Calculated properties

- pair of neutral Cl and Br atoms in vacuum, state: lowest found, energy reference: free atoms: scalar-relativistic CCSD(T) (remark: not checked against measurements) two-body interaction energy at 1.5 Å separation 9.271 eV, two-body interaction energy at 1.6 Å separation 4.468 eV, two-body interaction energy at 1.8 Å separation -0.394 eV, two-body interaction energy at 2 Å separation -2.011 eV
- pair of neutral Ru and Te atoms in vacuum, state: lowest found, energy reference: free atoms: scalar-relativistic r²SCAN (remark: not checked against measurements) two-body interaction energy at 0.8 Å separation 638.1 eV, two-body interaction energy at 0.9 Å separation 402.2 eV, two-body interaction energy at 1 Å separation 260.4 eV, two-body interaction energy at 1.1 Å separation 170.3 eV, two-body interaction energy at 1.2 Å separation 110.6 eV, two-body interaction energy at 1.3 Å separation 71.65 eV
- pair of neutral Y and Tc atoms in vacuum, state: lowest found, energy reference: free atoms: scalar-relativistic MP2 (remark: not checked against measurements; far from CCSD(T), as second order isn't enough) two-body interaction energy at 1.4 Å separation 20.52 eV, two-body interaction energy at 1.5 Å separation 9.518 eV, two-body interaction energy at 1.6 Å separation 2.764 eV
- pair of neutral B and Cs atoms in vacuum, state: lowest found, energy reference: free atoms: scalar-relativistic PBE0 (remark: not checked against measurements; the basis may hold a barely bound electron too tightly) two-body interaction energy at 0.15 Å separation 9030.2 eV, two-body interaction energy at 0.45 Å separation 819.1 eV
- pair of neutral Zn and Ge atoms in vacuum, state: lowest found, energy reference: free atoms: scalar-relativistic CCSD(T) (remark: not checked against measurements) two-body interaction energy at 0.7 Å separation 484.9 eV, two-body interaction energy at 0.8 Å separation 291.6 eV, two-body interaction energy at 0.9 Å separation 171.2 eV, two-body interaction energy at 1 Å separation 101.6 eV, two-body interaction energy at 1.1 Å separation 62.47 eV, two-body interaction energy at 1.2 Å separation 39.22 eV
- pair of neutral K and Mn atoms in vacuum, state: lowest found, energy reference: free atoms: scalar-relativistic ωB97M-V (remark: not checked against measurements) two-body interaction energy at 0.2 Å separation 9061.7 eV, two-body interaction energy at 0.25 Å separation 5671.0 eV, two-body interaction energy at 0.3 Å separation 3704.6 eV, two-body interaction energy at 0.35 Å separation 2492.3 eV, two-body interaction energy at 0.4 Å separation 1731.9 eV, two-body interaction energy at 0.45 Å separation 1247.3 eV
- pair of neutral O and Lu atoms in vacuum, state: lowest found, energy reference: free atoms: scalar-relativistic PBE0 (remark: not checked against measurements) two-body interaction energy at 0.2 Å separation 8988.5 eV, two-body interaction energy at 0.25 Å separation 5474.7 eV, two-body interaction energy at 0.3 Å separation 3552.6 eV, two-body interaction energy at 0.35 Å separation 2374.4 eV, two-body interaction energy at 0.4 Å separation 1628.3 eV, two-body interaction energy at 0.45 Å separation 1148.8 eV
- pair of neutral Li and F atoms in vacuum, state: lowest found, energy reference: free atoms: scalar-relativistic ωB97M-V (remark: not checked against measurements) two-body interaction energy at 0.6 Å separation 52.82 eV, two-body interaction energy at 0.7 Å separation 32.86 eV, two-body interaction energy at 0.8 Å separation 18.13 eV, two-body interaction energy at 0.9 Å separation 8.248 eV, two-body interaction energy at 1 Å separation 2.064 eV, two-body interaction energy at 1.1 Å separation -1.663 eV